Computed values

BLYP predicts that a substitutional P impurity at the O site (PO) in anti-CdI2-type dititanium oxide (sublattice concentration 1/9) (remark: doubtful: it includes the strain energy of another functional's geometry) has an energy of substitution of 5.0 eV.

DFT-PBEsol predicts that Cr substituting for V (site 3 of 3) in V5S8 [C2/m] (1 in 10) has a lattice parameter a of 11.14 Å, a lattice parameter b of 6.519 Å, a lattice parameter c of 7.740 Å, an average of the 6 shortest interatomic distances from the doping site of 2.341 Å and a lattice volume change on a per-atom basis of -0.130 %.

DFT (r2SCAN) predicts that La4Po3Te [Pm-3m] has a volume per atom of 36 Å3/atom.

r2SCAN+SOC gives intermetallic Ti6SnPb [F4132, cubic] an average DOS within approximately ±0.4 eV of the Fermi level of 1.311 states/eV per atom.

DFT (LDA) gives a neutral F vacancy in Na2TiF6 [P-31m] (27-atom cell, from the pure elements) (remark: doubtful: it includes the strain energy of another functional's geometry) a formation energy of 5.6 eV.

PBEsol+U gives Cs2Na4CuAgO4 [Cmmm, orthorhombic] (remark: doubtful: it includes the strain energy of another functional's geometry) an excess enthalpy over a mechanical mixture of I4/mmm CsNa2CuO2 and I4/mmm CsNa2AgO2 of 3.567 meV/atom.

DFT (LDA) predicts that a neutral Sb monovacancy (VSb) in Ag6SnSb (silver tin antimonide) [P4/mmm, tetragonal] (simulation box of 32 atoms) has an average DOS within approximately ±0.4 eV of the Fermi level of 0.307 states/eV per atom.

hybrid DFT (HSE06) gives a neutral Si monovacancy (VSi) (next to 2 Co, 2 Ir and 1 Si) in La2Ir3CoSi4 (lanthanum iridium cobalt silicide) [P-4m2, tetragonal] (30-atom host supercell, chemical potentials taken from the elemental phases) (remark: doubtful: it includes the strain energy of another functional's geometry) a formation energy of 3.9 eV.

DFT (r2SCAN) gives intermetallic Ni2CuAl3 [P4/mmm, tetragonal] an average DOS within approximately ±0.2 eV of the Fermi level of 0.310 states/eV per atom.

r2SCAN+rVV10 gives a neutral O monovacancy (VO) (4-fold site) in BaNiSe2O8 [R-3, rhombohedral] (simulation box of 36 atoms) a total spin magnetic moment of the cell of 6 Bohr magnetons and a maximum local spin moment of 1.709 Bohr magnetons.

DFT (LDA) gives the intermetallic CaRuSn(100) surface [P4/nmm, tetragonal] (thickness t = 9.0 Å) an E_vac − E_F of 3.9 eV.

DFT-PBEsol predicts that the (010) surface of Y3Ru2Ge4 (yttrium ruthenium germanide) [C2/m, monoclinic] (thickness t = 6.4 Å) has a surface energy γ of 1.6 J/m².

PET-OMat-S (machine-learned potential) gives intermetallic Ti3MoCo2 [Cmmm, orthorhombic] a θ_D^el of 396.4 K.

vdW-DF predicts that the Sc2Fe2CSn2(010) surface [C2/m, monoclinic] (thickness t = 6.7 Å) has an E_vac − E_F of 3.6 eV.

LAK predicts that KTl2AgH4 [Imm2] has an average electron effective mass of 0.39 m0.

hybrid DFT (HSE06) gives NiSnO3 [R-3] a net spin moment of 0.4 μ_B/atom.

r2SCAN+SOC predicts that Ta2Si [I4/mcm] has an average DOS within approximately ±0.4 eV of the Fermi level of 0.490 states/eV per atom.

DFT (r2SCAN) gives Sr2Au6Ge3 (strontium gold germanide) [P31m, trigonal] an average DOS within approximately ±0.4 eV of the Fermi level of 0.374 states/eV per atom.

hybrid DFT (HSE06) predicts that a (001)-oriented slab of Ti2NbGe6 (titanium niobium germanide) (~14 Å slab cut parallel to {0001} of the hexagonal parent structure, with Zr occupying the outermost Ti sites) has an E_vac − E_F of 3.5 eV.

HSE03 predicts that the intermetallic CrIrCo2(001) surface [Cmcm, orthorhombic] (thickness t = 4.0 Å) has an average DOS within approximately ±0.2 eV of the Fermi level of 0.372 states/eV per atom, a spin polarization near E_F of -1.16 % and a maximum local spin moment of 3.047 Bohr magnetons.

HISS gives a substitutional Ni impurity at the Pt site (NiPt) (site 1 of 3) in Pt3Si (platinum silicide) [C2/m, monoclinic] (sublattice concentration 1/24) an average DOS within approximately ±0.4 eV of the Fermi level of 0.192 states/eV per atom.

DFT-PBEsol gives intermetallic Ti6MoCo5 [Immm, orthorhombic] a net spin moment of 0.2 μ_B/atom.

r2SCAN+SOC gives the Pd8SbP2(100) surface [C2/m, monoclinic] (thickness t = 3.5 Å) (remark: doubtful: it includes the strain energy of another functional's geometry) a surface energy γ of 1.4 J/m².

TASK predicts that the Ba2InO3Br(100) surface [P4/nmm, tetragonal] (thickness t = 10.6 Å) has a conduction band minimum below the vacuum level of 1.9 eV.

hybrid DFT (HSE06) gives a substitutional Rb impurity at the Cs site (RbCs) in CsAuH3 (cesium gold hydride) [I4/mmm, tetragonal] (sublattice concentration 1/6) a computed largest energy gap near the Fermi level of 3.637 eV and a computed E_gap (HOMO-LUMO) of 3.637 eV.

DFT (r2SCAN) predicts that a neutral Ti monovacancy (VTi) in CsTiTe2 (cesium titanium telluride) [C2/c, monoclinic] (32-atom host supercell, chemical potentials taken from the elemental phases) has a formation energy of 2.6 eV.

DFT (r2SCAN) predicts that C substituting for O in IrO2 [P42/mnm] (12.5% C) has an average DOS within approximately ±0.4 eV of the Fermi level of 0.428 states/eV per atom.

mTASK predicts that a 2D sheet of PdTeO3 [P21/m, monoclinic] (1-layer-thick film) has a computed minimum direct band gap of 1.933 eV.

SCAN+rVV10 predicts that In4GaAs2N3 [C2/m, monoclinic] (remark: doubtful: it includes the strain energy of another functional's geometry) has an excess enthalpy over a mechanical mixture of I4/m In4GaN5 and I4/m In4GaAs5 of 214.8 meV/atom.

r2SCAN+SOC gives the intermetallic Pd4Au4Bi(100) surface [I4/mmm, tetragonal] (thickness t = 8.7 Å) an E_vac − E_F of 4.7 eV.

DFT-PBEsol predicts that the intermetallic Mg2Pd3Zn(110) surface [P4/mmm, tetragonal] (thickness t = 4.2 Å) has an average DOS within approximately ±0.2 eV of the Fermi level of 0.371 states/eV per atom.

hybrid DFT (HSE06) gives Ir substituting for Pt in Pt2CuAl2 [P4/mbm] (1 in 12) an average DOS within approximately ±0.4 eV of the Fermi level of 0.192 states/eV per atom.